Formula & Symmetry & System & Functional & Remark & Unpaired electrons outside 4f shells (charge +1) & Unpaired electrons outside 4f shells (charge 0) & Unpaired electrons outside 4f shells (charge -1) & Unpaired electrons outside 4f shells (charge -2) & Unpaired electrons outside 4f shells (charge -3) \\
\hline
Dy$_{2}$O$_{3}$ & #206 & Pd at the Dy position, Wyckoff 8a site, 6-fold coordinated by O, mean neighbour distance 2.28 Å & r2SCAN meta-GGA & the spin is unsure & 0.0 & 1 & 2 & 1 & 0.0 \\